Simulation summary

Ca4Cl3FAt4 (space group I-42m) by mBEEF (remark: doubtful: it includes the strain energy of another functional's geometry) → enthalpy of mixing ΔH_mix from the P4/nmm end members CaFAt and CaClAt 37.47 meV per atom
Ag1 O3 Se1 (space group P2_1/m) by HSEsol → lowest optical phonon frequency at Γ (imaginary shown as negative) 26.12 1/cm
As4 Hg1 Mg1 Sn2 (space group I-4) by DFT (r2SCAN) → formation energy per atom -0.23 eV per atom
Li5CdCu4 (space group Cmmm) by PET-OMat-S (machine-learned potential) → Hill shear modulus 19.97 GPa, Hill-averaged Young's modulus 51.34 GPa, isotropic Poisson ratio (VRH) 0.286, polycrystalline longitudinal elastic wave velocity vl 3.793 km/s, speed of sound (shear waves, polycrystal) 2.077 km/s, Debye temperature ΘD from the average sound velocity 283.4 K